Simulation summary

normal-density amorphous SiO₂ generated by bond switching, one CO2 molecule, at one cell's bottleneck, in a ring of 7 Si and 7 O atoms, centred 2.5 Å from the nearest atom of the undisturbed glass, closest contact O to O 2.49 Å by r²SCAN on r²SCAN+rVV10 geometries (remark: not checked against measurements; the glass is a bond-switching model) -> permeation barrier (highest point on the lowest-barrier path through the glass, relative to the free gas) 0.82 eV, diffusion energy barrier ΔE_diff (top of the easiest pathway through the glass, with the lowest-energy site as zero) 1.04 eV
OSG network (SiCOH) of composition Si₂₇C₁₈O₄₅H₅₄ with 1.5 silicon atoms per CH3 group, one N2 molecule, at one cell's bottleneck, centred 2.03 Å from the nearest atom of the undisturbed glass, closest contact N to H 2.57 Å by rev-vdW-DF2 on r²SCAN+rVV10 geometries (remark: not checked against measurements; the glass is a bond-switching model; what the saddle joins is unconfirmed; one of the path's saddles is unconfirmed, so the barrier may be too low; the top is approximate, as no saddle converged) -> permeation barrier (highest point on the lowest-barrier path through the glass, relative to the free gas) 0.10 eV, diffusion energy barrier ΔE_diff (top of the easiest pathway through the glass, with the lowest-energy site as zero) 0.30 eV